With r²SCAN+rVV10, we obtain for Mg_4 cluster on the clean Ta-terminated θ-TaN(0001) surface (most stable configuration found, no reaction with the surface) (remark: this method missed its lab check; the program warned about an electronic state; the slab's magnetism may be an artefact) a binding energy per atom relative to isolated adatoms (positive = bound) of -0.15 eV, an adatom detachment energy (one atom, final state an isolated adatom) of -0.19 eV, a formation energy per metal atom (reference: bulk metal) of -0.67 eV, a binding energy per atom relative to free atoms (positive = bound) of 2.49 eV and an E_frag (2 + 2 atoms, fragments adsorbed) of -0.13 eV.
Calculations on Bi_2 on clean Si(100)-p(2×2) with buckled dimers (most stable configuration found, no reaction with the surface) with HSE06+D3(BJ)//r²SCAN+rVV10 (remark: the same calculation in r2SCAN+rVV10 missed its lab check) yield a binding energy per atom relative to isolated adatoms (positive = bound) of 0.75 eV, an adatom detachment energy (one atom, final state an isolated adatom) of 1.50 eV and a binding energy per atom relative to free atoms (positive = bound) of 3.59 eV.